Computed values

We ran optB88-vdW//r2SCAN+rVV10 on the reaction Si-H* + PCl3 → Si-Cl* + PHCl2 on Si(100)-(2×1), with one H on each dimer atom (1.18 nm² cell) (remark: not checked against measurements) and found that its reaction energy (from the separated reactants to the adsorbed products) is -0.94 eV, its reaction energy (from the separated reactants to the separated products) is -0.56 eV and its desorption energy of the gaseous product is 0.38 eV.

We ran rev-vdW-DF2//r2SCAN+rVV10 on MoCl5 adsorbed on a full inhibitor layer of butylphosphonic acid (bound by BuPO3H2 → PC4H10O3* + ½ H2; 5.6 per nm²), less one molecule per cell, on bare TiN(100) slab (lateral cell area: 1.78 nm²) (remark: not checked against measurements; the adsorbed precursor is ionized, so this holds only at about one per cell) and found that its molecular adsorption energy (negative if bound) is -1.26 eV.